Simulation summary

KMnF3, (100) film, about 9 Å thick, with Cl for the outermost F
functional: HSE06
largest atomic spin magnetic moment: 4.445 Bohr magnetons